Calculated properties

compound & space group & theory & bulk modulus B [GPa] \\
\hline
Ti$_6$WMoC$_4$ & R3m, No. 160 & DFT (PBEsol) & 185 \\
Mg$_3$Ir$_2$Ag & P4/mmm, No. 123 & SevenNet-l3i5 (machine-learned potential) & 99 \\